First-principles data

PBEsol predicts that Lu<sub>2</sub>Mo<sub>2</sub>C<sub>3</sub> (#12) ((001)-plane biaxial strain: +1.5%, cell clamped out of plane) has a theoretical band gap of 0.00 eV.

rVV10 gives C4Te6 (P21/c) (at 8 GPa) a lowest optical phonon frequency at Γ (imaginary shown as negative) of 32.35 cm⁻¹.

PET-OMat-S (machine-learned potential) predicts that Hg<sub>3</sub>Zn<sub>2</sub>Te<sub>5</sub> (#8) has a lowest optical phonon frequency at Γ (imaginary shown as negative) of 23.39 cm⁻¹.

r²SCAN+D3(BJ) gives fcc Rn an electron band mass of 0.32 m₀.

MACE-MPA-0 (machine-learned potential) gives PbBiSbB<sub>2</sub>O<sub>7</sub> (#146) a volume of 13.9 Å^3/atom.

PBEsol gives CaF<sub>2</sub> (#225) (-1.5% (110) biaxial strain) a hole effective mass (harmonic mean over directions) of 1.845 m₀, a strain energy of 2.839 meV atom⁻¹ and an average in-plane stress (σ<sub>xx</sub> + σ<sub>yy</sub>)/2 (tensile > 0) of -2.351 GPa.

HSE06 predicts that MgPb2SSe2 (Cmc21) (on the lattice of MgCd2SSe2) has a theoretical lowest direct bandgap of 0.329 eV.

MACE-MPA-0 (machine-learned potential) gives CaLa2Nb2O9 (I4/mmm) a lowest optical phonon frequency at Γ (imaginary shown as negative) of -118.2 cm⁻¹.

PBEsol predicts that InFeIr<sub>2</sub> (#221) has a density of states within about 0.4 eV of the Fermi energy of 0.796 states/eV per atom, a spin polarisation near the Fermi level of -48.13 %, a largest on-site spin moment of 3.098 μB and a total energy with respect to the Fm-3m-ordered phase of -35.72 meV atom⁻¹.

HSE12s gives CoIn<sub>2</sub> (#70) (at a pressure of 10 GPa) a density of states within about 0.4 eV of the Fermi energy of 0.405 states/eV per atom.

HSE06 predicts that Pb2SnSTeSe (Cm) has a theoretical lowest direct bandgap of 0.451 eV.

r²SCAN+rVV10 gives Mn<sub>3</sub>Sn (#225) (-4.5% [001] uniaxial strain) (remark: not the ground state) a theoretical band gap of 0.00 eV. In the lab, unstrained Mn3Sn (P63/mmc) shows a band gap of 0 eV (a metal, no gap).